DFT results

With r2SCAN meta-GGA, we obtain for HgZn₂S₃ (Pmm2, orthorhombic) a formation energy of -0.72 eV/atom.
With HISS+SOC, we obtain for the (010) surface of CaLaAgTe3 (P21/m) (8.7 Å film) a calculated band gap of 1.80 eV.
Calculations on a neutral nickel vacancy defect (next to 1 Ge and 11 Ni) in Ni₈Ge (I4/mmm, tetragonal) (supercell size: 27 atoms) with r2SCAN+rVV10 yield a density of states within about 0.4 eV of the Fermi level of 1.055 states/eV per atom, a net spin moment of the cell of 11.81 μB and a largest spin moment on one atom of 0.653 μB.
Calculations on TaVSn₂Se₈ (P-1, triclinic) with r2SCAN+D3(BJ)-ATM yield a net magnetic moment of 0.15 μB/atom.
Calculations on Sb₄SSeTe₄ (R3m, rhombohedral) with r2SCAN0 (remark: doubtful) yield a calculated widest gap near the Fermi level of 0.617 eV and a calculated gap between filled and empty levels of 0.617 eV.
Calculations on the (10-11) facet of AlB2-type zirconium diboride (P6/mmm, hexagonal) (t_film = 10.8 Å) with HSE06 hybrid DFT (remark: doubtful: it includes the strain energy of another functional's geometry) yield a surface energy of 3.13 J/m2.
With r2SCAN+D3(BJ)-ATM, we obtain for a neutral aluminum-on-gold antisite defect in HfAuAl (F-43m, cubic) (supercell size: 48 atoms) (remark: doubtful: the moment doesn't fit the electron count, so bands are partly filled on this k-mesh) a net spin moment of the cell of 1.25 μB and a largest spin moment on one atom of 0.080 μB.
Calculations on the (001) facet of TiAl₁₂ (Im-3, cubic) (t_film = 7.6 Å) with HSE06 hybrid DFT (remark: doubtful: it includes the strain energy of another functional's geometry) yield a surface energy of 1.02 J/m2.
Calculations on the (100) facet of Mg₂SnSiP₄ (I-4, tetragonal) (t_film = 11.6 Å) with N12-SX yield a calculated band gap of 1.69 eV.
With DFT (PBEsol), we obtain for Ti6CoRu7Al2 (C2) a longitudinal speed of sound in a polycrystal of 6.742 km/s, a transverse speed of sound in a polycrystal of 3.705 km/s and an elastic Debye temperature of 513.7 K.
Calculations on P substituting for As (4-fold site) in LaIrRhAs2 (Cmme) (1 in 12) with HSE06 hybrid DFT yield a density of states within about 0.4 eV of the Fermi level of 0.419 states/eV per atom.
Calculations on the (110) facet of ordered W₀.₄Mo₀.₆ (I4/mmm, tetragonal) (t_film = 4.4 Å) with DFT (PBEsol) yield a surface energy of 3.18 J/m2.
Calculations on the (100) facet of Zr₂MoGe₂ (P4/mbm, tetragonal) (t_film = 10.2 Å) with MACE-MPA-0 (machine-learned potential) yield a surface energy of 2.10 J/m2.
Calculations on Cs2TeCl4I2 (I4/mmm) with RS-DDH yield an onset of strong absorption (10 per μm) of 3.717 eV, a reflectance at 589 nm of 12.52 %, a refractive index at 589 nm of 2.095, an extinction coefficient at 589 nm of 0.000, a refractive index at 193 nm of 1.578 and an extinction coefficient at 193 nm of 1.048.
Calculations on lithium hexafluorotitanate (P-31m, trigonal) with DFT (PBEsol) yield a bulk modulus of 64 GPa.
With r2SCAN meta-GGA, we obtain for B substituting for As in Cu3AsS4 (P-43m) (1 in 4) a density of states within about 0.4 eV of the Fermi level of 0.448 states/eV per atom.